Calculated properties

Q: What does r2SCAN meta-GGA give for BCuTa4 (P4/mcc, tetragonal)?
A: The absorption cross section per particle volume (C_abs/V) for a small sphere immersed in water, 400 to 700 nm is 14 μm²/μm³ and the absorption cross section per particle volume (C_abs/V) for a small sphere immersed in water, 700 to 1350 nm is 4.2 μm²/μm³.

Task: estimate the r2SCAN+rVV10 result for HfInSe2 (R3m, rhombohedral).
Answer: optical reflectivity R at 450 nm 39 %, optical reflectivity R at 550 nm 38 %, optical reflectivity R at 633 nm 26 % and optical reflectivity R at 650 nm 22 %